With r²SCAN, we obtain for a Ga atom (with a share of the trapped electrons; neighbours O at 1.88, 1.91 and 1.92 Å; nearest metal In at 2.65 Å; 3.42 Å from the defect) at interstitial H (charge -1; as a hydroxyl; nearest metals In at 2.4 Å, Ga at 2.4 Å, In at 2.6 Å, In at 2.6 Å and In at 3.1 Å) in a-In-Ga-O (cation ratio In:Ga = 2:1) (remark: not checked against measurements; a learned potential made the glass; metals trap two of the electrons, and in HSE06 such forms are almost never as stable as charge +1; includes a lasting rearrangement of the glass; without the cell's charged background, about 0.2 eV higher per unit of positive charge; with the core hole its sign may differ) an initial-state ΔBE(Ga 1s) vs. the Ga mean in the defect-free film of 0.04 eV and a Ga 1s BE shift (initial state only, same atom, defective minus pristine) of 0.15 eV.

With r²SCAN, we obtain for an O atom (bonded to 2 In and 2 Ga; 2.68 Å from the defect) at an O vacancy holding one H (charge +1; as H on metal; the missing O was bonded to 1 In, 2 Ga and 1 Zn; nearest metals Ga at 1.9 Å, In at 2.4 Å, Zn at 2.5 Å, Ga at 2.6 Å and Ga at 3.5 Å) in amorphous In-Ga-Zn-O (In:Ga:Zn = 3:2:1) (remark: not checked against measurements; a learned potential made the glass; without the cell's charged background, about 0.2 eV higher per unit of positive charge; with the core hole its sign may differ) an initial-state ΔBE(O 1s) vs. the O mean in the defect-free film of 0.50 eV and an O 1s BE shift (initial state only, same atom, defective minus pristine) of -0.03 eV.

Calculations on a germanium dangling bond back-bonded to three germanium atoms near the interface of Al2O3 with Ge(001) (0.7 Å into the Ge from interface 1, the upper (001) face of Ge against Al2O3, total charge 0, reaction: Ge-H + H′2 → Ge-H′ + HH′) with r²SCAN (remark: one path at one site in one model; an end point may not be fully relaxed; more than one step, with one saddle converged; the path dips below its start; HSE06 and r2SCAN have different tops; only H's modes are counted; not checked against measurements) yield a forward-barrier shift from zero-point motion with hydrogen of -0.051 eV, a ΔZPE of the forward barrier for D of -0.036 eV, a ZPVE correction to the reverse reaction barrier with H of -0.051 eV, a ΔZPE of the reverse barrier with deuterium of -0.036 eV, a ZPE correction to the reaction energy (H) of 0.000 eV and a ZPE correction to ΔE_rxn with D in place of H of 0.000 eV.

Calculations on Al on Ga's site with added H near the interface of amorphous SiO2 on β-Ga2O3(-201) (2.5 Å inside β-phase Ga2O3 from interface #1) with HSE06 (remark: one site in one model; includes a wider rearrangement of the stack; its depth differs with its charge; not checked against measurements) yield a binding energy (positive if bound) relative to interstitial H 5.2 Å into the β-Ga2O3 (Fermi level at the VBM of β-Ga2O3) of -0.40 eV.

With PBEsol, we obtain for the band of the bend of OH bonded to two Al and Ru (the 2nd highest in wavenumber of 3 such; one mode per cell) at the reacting site after the step O-H* + RuCp2 → O-Ru(C5H5)* + CpH on hydroxylated α-Al2O3(0001), with 15.3 bridging OH per nm² (1.4 nm² cell) (remark: not checked against measurements; the product may have lower forms) an I_IR per cell (E ⊥ surface) of 18 km/mol.

Calculations on the reaction CH2C(O)CCHC* → CHC(O)CCHC* + H* on Ir(100) with harmonic transition-state theory on optB88-vdW//rev-vdW-DF2 (remark: the same calculation in rev-vdW-DF2 missed its lab check on barriers) yield a log10 of the forward rate constant in s⁻¹ at 200 °C of 10.7, a log10 of the forward rate constant in s⁻¹ at 300 °C of 11.3, a log10 of the forward rate constant in s⁻¹ at 400 °C of 11.7 and a log10(k_rev/s⁻¹) at 300 °C, per site at unit coverages of 6.4.

With harmonic transition-state theory on optB88-vdW//rev-vdW-DF2, we obtain for the reaction CH2C(O)CHCHCHC* + O* → CH2C(O)CCHCHC* + OH* on Pt(111) (remark: the same calculation in rev-vdW-DF2 missed its lab check on barriers) a log10 k_fwd (s⁻¹ per site, unit coverages) at 200 °C of 2.7, a log10 k_fwd (s⁻¹ per site, unit coverages) at 300 °C of 4.6, a log10 k_fwd (s⁻¹ per site, unit coverages) at 400 °C of 6.0 and a log10(k_rev/s⁻¹) at 300 °C, per site at unit coverages of 5.3.

Calculations on the reaction (CH3)3CNH2* → (CH3)3CNH* + H* on Mo(110) precovered with 1.7 C6H6 per nm² (1.75 nm² cell) with harmonic transition-state theory on rev-vdW-DF2 (remark: this method missed its lab check on clean surfaces' barriers; any barrier to entering the layer is left out; may be too fast, as any rise to the separated fragments isn't counted) yield a log10 of the reactive uptake coefficient at 300 °C, excluding site blocking by the layer of -0.1.

With HSE06, we obtain for the Cu-vacancy pair (Cu_{Zn}–V_{Zn}) in wurtzite ZnO (space group P63mc) (spin-polarized, total moment 2 μB at charge state -1 and 1 μB at charge state -2, not the lowest-energy structure but a metastable one at charge state -1) (remark: such values missed their lab check) a structural relaxation energy of the q = -1 state from the atomic positions of the q = -2 state of 0.56 eV, a Huang–Rhys factor in charge state -1, starting from the geometry of charge state -2 of 16, an effective phonon energy ħΩ in charge state -1, along the -1/-2 configuration coordinate of 26 meV, a structural relaxation energy of the q = -2 state from the atomic positions of the q = -1 state of 0.71 eV, a Huang–Rhys factor in charge state -2, starting from the geometry of charge state -1 of 21 and an effective phonon energy ħΩ in charge state -2, along the -1/-2 configuration coordinate of 28 meV.

Calculations on cleavage through a sheet of Mn on Mo sites in the (001) plane of MoSi2 (space group I4/mmm) (C11b structure, 2.44 Mn per nm² or 1 per 4 primitive cells of the plane, neutral cell, cut between atomic planes 1.33 Å apart, with Si outermost on both sides) with r²SCAN yield an energy per unit area to pull the two half-crystals rigidly apart by 2.2 Å of 4.467 J m⁻² and a rigid separation energy in the large-separation limit of 4.824 J m⁻².

Calculations on the reaction Hf* + 4 F* + 2 Hhfac(g) → Hf vacancy + HfF2(hfac)2(g) + 2 HF(g) at a top Hf atom (originally bonded to 6 F; already out on the surface, 6.3 Å from its lattice site) on fluorinated (-111)-oriented slab of monoclinic HfO2 with 18.3 × 10¹⁴ fluorine atoms per cm² (on a reconstructed surface, cell area 1.31 nm²) with r2SCAN+rVV10 (remark: this method missed its lab check on which materials etch; the surface has many rebuilt forms, and lower ones may exist; the surface is metastable, as it has a lower form) yield a total reaction energy per atom removed of 2.07 eV.

Calculations on the reaction BCl* → B* + Cl* (decomposition of an adsorbed fragment; the group's Cl moves to a surface Ge atom that is bonded to its site) bridging neighbouring atoms of two dimers in one row (Ge and Ge) on otherwise uncovered germanium (001) surface with 2×1 periodicity (2.56 nm² surface cell) with r2SCAN+rVV10 (remark: the reference surface relaxed to a lower form; the surface rearranged as it relaxed) yield a bond distance of the new Cl-Ge bond in the product state of 2.19 Å.

With RPBE on r2SCAN geometries, we obtain for an extra Y atom in amorphous TiB2 (relaxed from the largest voids, mean over sites) (remark: the same calculation in r2SCAN missed its lab check; a learned potential made the glass; the glass settled further at some sites; single hops understate the barrier to diffusion) a lowest single-hop migration barrier of 3.98 eV and an E_sol at the saddle point of the easiest hop, referenced to bulk Y of 2.69 eV.

With r2SCAN+rVV10, we obtain for AlInSe3 quintuple layer of α-In2Se3 type (Se-In-Se-Al-Se from the top) (polar form = the one with the fourfold metal at the bottom, this one polar too but AbBaC-stacked, with the cell kept at the polar form's) (remark: not checked against measurements) a relative energy with respect to the polar structure of -3.56 meV per 5-atom cell.

With r²SCAN, we obtain for Si replacing Ga near the interface of SiO2 on the polar GaN surfaces (d = 3.3 Å from interface 1 into GaN, (0001) Ga-face of GaN abutting SiO2, NN: 4 N) (remark: one site in one model; one charge is only metastable; the same calculation in HSE06 missed its lab check) a (0/-1) charge transition level above the VBM of GaN of 2.98 eV.

Calculations on substitutional Ti on the Co site at the coincidence-site interface of Si-terminated CoSi2(111) and Si-terminated 3C-SiC(111) (area per solute 1.10 nm², supercell with 9:13 surface cells, rotation angle 13.9°, in-plane strains in SiC of 1.5% and 1.5%) with r²SCAN (remark: not checked against measurements; an idealized interface, with no sites tried inside the SiC; may depend strongly on the coverage) yield a free-surface segregation energy from its most stable form, off the lattice sites beside an empty Co site, in bulk CoSi2 (negative if bound) (solute on the CoSi2 fracture surface) of -0.66 eV.

Calculations on Pca2₁ Hf0.5Zr0.5O2 with Ga on 3.12% and P on 3.12% of the cation sites (unstressed, disorder represented by a single Hf15Zr15GaPO64 quasirandom cell) with r²SCAN yield a direction-averaged clamped-strain static permittivity of 25.1, a long-axis (a) static dielectric constant, strain-clamped of 20.3, an ε_22(0), electronic plus ionic, at fixed strain of 26.2 and a polar-axis (c) static dielectric constant, strain-clamped of 28.8.

Calculations on Nb migration by the vacancy mechanism in Pd2Si (space group P-62m) (on Pd's site, paired with a vacancy of Pd) with r²SCAN (remark: this method missed its lab check) yield a Q at fixed vacancy concentration of 1.68 eV.

Calculations on an O vacancy near the interface of La-doped HfO2/SiO2 on Si(001) (1.0 Å into the amorphous HfO2 from interface 2, the first interface of SiO2 with HfO2, total charge 0, reaction: the O vacancy + H2 → 2 H on its cations) with RPBE + transition-state theory with a kT/h prefactor (remark: one path at one site in one model; not checked against measurements) yield a log10 of the zero-point-energy-corrected forward reaction frequency in Hz (s⁻¹) at 125 °C of 8.0, a log10 of the zero-point-energy-corrected forward reaction frequency in Hz (s⁻¹) at 400 °C of 10.2, a base-10 logarithm of the reverse rate constant (s⁻¹) including zero-point energy at 125 °C of 1.6 and a base-10 logarithm of the reverse rate constant (s⁻¹) including zero-point energy at 400 °C of 6.4.

Calculations on the Ge-F pair (Ge_{Zr}–F_{i}) in m-ZrO2 (charge 0, spin 1/2, about C1 symmetry, nucleus: Zr with 8 O at 2.05 to 2.38 Å, 2.23 Å from the atom with the most spin) with r2SCAN on HSE06 geometries (remark: a lower, rearranged state exists) yield a C_Q(⁹¹Zr) of 26.2 MHz and a net spin within the atom's Voronoi cell of -0.014 electrons.

Calculations on an extra Ti atom in organosilicate glass (SiCOH) with two methyl groups to three Si (charge +2, Fermi level at mid-gap, mean over cells' lowest sites) with r2SCAN+rVV10 on r2SCAN geometries (remark: not checked against measurements; the glass is a bond-switching model) yield a solution energy referenced to bulk Ti of 1.71 eV and a formation energy with μ_Ti set to the energy of an isolated Ti atom of -3.16 eV.

Calculations on O vacancy in the vicinity of the a-In2O3/a-HfO2 interface (a-In2O3 side, 5.0 Å from interface 1, site with 4 In nearest neighbors) with HSE06 (remark: one site in one model; the defect moves or rebonds away from this site) yield a total spin moment in charge state +2 of 0.00 Bohr magnetons and a shortest distance between In atoms on opposite sides of the vacancy, charge state +2 of 3.22 Å.

Calculations on a Ga atom (bonded to 4 O at 1.82 to 1.87 Å) in amorphous In-Ga-Zn-O (In:Ga:Zn = 1:4:1) (melt-quench model no. 3, without defects) with r²SCAN (remark: such values missed their lab check; a learned potential made the glass) yield a ⁷¹Ga QCC (C_Q) of 15.9 MHz and a η (EFG) of 0.75.

With HSE06 on r2SCAN geometries, we obtain for an O atom (bonded to 4 In at 2.07 to 2.46 Å) in amorphous In-Zn oxide (In:Zn = 5:1) (defect-free, quenched sample 7) (remark: such values missed their lab check; a learned potential made the glass) a ¹⁷O NMR quadrupolar coupling parameter C_Q of 3.59 MHz.

With HSE06, we obtain for a Ni-for-Ga substitution (Ni_{Ga}) in cubic GaAl3P4 (space group P-43m) (alloy with an ordered atomic arrangement) (remark: this method missed its lab check on levels) an emission linewidth at 300 K for electron capture by the 0 charge state of 0.27 eV.

With r²SCAN, we obtain for an O atom (bonded to 3 Ga; 3.92 Å from the defect) at an O vacancy (charge +2; the missing O was bonded to 3 Ga; nearest metals Ga at 1.6 Å, Ga at 2.2 Å, Ga at 2.6 Å, Ga at 3.3 Å and Ga at 3.4 Å) in a-Ga-Zn-O (cation ratio Ga:Zn = 5:1) (remark: such values missed their lab check; a learned potential made the glass; includes a lasting rearrangement of the glass) a ¹⁷O NMR quadrupolar coupling parameter C_Q of 4.65 MHz and a η (EFG) of 0.41.

With ωB97M-V/SMD//B3LYP-D4, we obtain for the aqueous cleavage of the Ge-Ge bond of GeH-Ge at a corner of a ten-atom cage cut from germanium and capped with H, as on a (111) face (a cluster model of germanium) by HF (3 further explicit waters, etchant at 1 mol/L, dissociative path) (remark: this method missed its lab check) a relative Gibbs energy of the pre-reactive complex (25 °C, separated reactants as zero) of 25.0 kJ mol⁻¹, a Gibbs energy of the first transition state relative to the separated reactants (Ge-Ge breaks and H transfer, 25 °C) of 177.1 kJ/mol, an intermediate-state free energy ΔG measured from the separate reactants at 25 °C (bond ruptured, nothing bound in its place) of 150.5 kJ mol⁻¹, a ΔG(separated reactants → transition state 2) for forming the Ge–F bond at 25 °C of 164.9 kJ mol⁻¹ and a Gibbs free energy of the product complex relative to the separated reactants at 25 °C of 42.5 kJ mol⁻¹.

With harmonic transition-state theory on RPBE//rev-vdW-DF2, we obtain for the reaction ScCp2Cl* → Sc(cyclo[CCHCHCHCH])CpCl* + H* on Al/Sc-terminated Al3Sc(111) precovered with 6.9 CH3 per nm² (surface cell area 2.03 nm²) (remark: the barrier may be far too high, as the path may not begin at the reactant's lowest pose; the surface itself rearranges; the layer rearranges into a higher form than its reference, and a lower one may exist; may be too fast, as any rise to the separated fragments isn't counted; the reactant is unbound in this method, so this means little) a log10 of the forward rate constant in s⁻¹ at 200 °C of -9.4, a log10 of the forward rate constant in s⁻¹ at 300 °C of -5.5 and a log10 of the forward rate constant in s⁻¹ at 400 °C of -2.8.

Calculations on anatase TiO2 (I41/amd) with W/(W+Ti) = 3.12% (9.1×10²⁰ cm⁻³) (non-SOC calculation, ordered array of neutral impurities, host at its undoped r2SCAN lattice constants) with r²SCAN (remark: not checked against measurements) yield a center of the conduction-band W d level relative to the valence band edge of 3.38 eV, a lower edge of the W d level in the conduction band relative to the VBM of 3.34 eV, a maximum energy of the W d band within the conduction band (VBM = 0) of 3.42 eV, a filling factor of the W d level inside the conduction band (CB) of 0.0 % and a W-projected weight of the W d resonance in the conduction band of 28 %.

Calculations on atomic H adsorbed on Al-terminated γ-TiAl(110) precovered with 13.9 N per nm² (surface cell area 1.37 nm²) with rev-vdW-DF2 (remark: the surface itself rearranges; the layer has a lower arrangement that the search missed; may include a further rebuilding of the surface) yield a nearest surface Al distance from adsorbate H of 1.76 Å.

Calculations on an O atom (bonded to 1 In, 1 Ga and 2 Zn; 3.93 Å from the defect) at interstitial H (charge +1; as a hydroxyl; nearest metals Ga at 2.3 Å, Zn at 2.4 Å, Zn at 2.4 Å, Ga at 2.7 Å and Zn at 2.7 Å) in amorphous In-Ga-Zn-O (In:Ga:Zn = 1:3:2) with r²SCAN (remark: such values missed their lab check; a learned potential made the glass) yield a ¹⁷O NMR quadrupolar coupling parameter C_Q of -2.06 MHz and a η (EFG) of 0.15.

Calculations on the Ti-vacancy pair (Ti_{Mg}–V_{O}) in periclase (MgO) (charge +1, spin 1/2, about C2v symmetry, nucleus: Ti with 5 O at 2.01 to 2.13 Å, part of the defect and with the most spin) with HSE06 (remark: not checked against measurements) yield a ⁴⁷Ti quadrupolar coupling constant of 21.7 MHz and a quadrupole asymmetry parameter of 0.59.